Computed values

At the vdW-DF-cx level, Rb2ReCl6 (No. 225) (remark: not the ground state) shows a largest single-site spin moment (m_max) of 2.150 Bohr magnetons.